Calculated properties

According to DFT (r2SCAN), tetragonal Ir$_{6}$WZr (P4/mmm) has a density of states within about 0.2 eV of the Fermi energy of 0.344 states/eV per atom. At the DFT (PBEsol) level, CsGaGeBrCl5 (P1) shows a K$_{0}$ of 15 GPa. According to rMGGAC, FeAsSe (P21/c) has a calculated energy gap of 0.74 eV. Experimentally, it has a band gap of 0.6 eV (arsenopyrite type, ceramic, thermal gap, from resistivity at 600-900 K, resistivity vs temperature). According to PET-OMAD-S (machine-learned potential), Cd2Sn2P3Sb (C2) has an isotropic shear modulus μ (Hill approximation) of 25.32 GPa, a Hill-averaged Young's modulus of 66.01 GPa, a maximum phonon frequency at Γ (simulation cell) of 324.9 cm⁻¹, a ν (Hill average) of 0.303, a polycrystalline longitudinal elastic wave velocity v$_{l}$ of 4.154 km s⁻¹ and a v$_{t}$ (polycrystal) of 2.207 km s⁻¹. According to WC, orthorhombic InMgLiO$_{3}$ (Imm2) has a calculated energy gap of 2.62 eV. At the DFT (r2SCAN) level, CsRbInGaO4 (I-4) (at 9 GPa) shows a calculated direct gap E$_{g}$,dir of 3.300 eV. At the rVV10 level, trigonal TeP$_{2}$O$_{6}$F$_{2}$ (P$\bar{3}$) shows a lowest Γ-point phonon frequency excluding acoustic modes (imaginary reported as negative) of 54.43 cm⁻¹. At the DFT (r2SCAN) level, Ti3Ni2Au3 (P-62m) shows an a-axis lattice constant of 6.765 angstrom, a lattice constant c of 3.067 angstrom, a volumetric mass density of 11.64 g/cm³ and a nearest-neighbor distance averaged over all atoms of 2.572 angstrom.